Computed values

Formula	Theory	Remark	Result
surface-bound Al(C2H5)(CH3) on aluminum-terminated Al3Ti(110)	rev-vdW-DF2	some starts fell apart, so it may be short-lived	nearest-neighbour Al_ads–Ti_surf distance 2.88 Å; nearest-neighbour distance from adsorbate Al to surface Al 3.02 Å; longest intra-adsorbate Al-C bond length 2.01 Å; r(C–C) within the adsorbate 1.54 Å
Al(CH3CH(CH2)CH3) adsorbed on Al-terminated γ-TiAl(110)	rev-vdW-DF2	-	nearest-neighbour Al_ads–Ti_surf distance 2.58 Å; nearest-neighbour distance from adsorbate Al to surface Al 2.83 Å; d_Al–C of the adsorbed species 2.00 Å; longest C–C bond in the adsorbed species 1.54 Å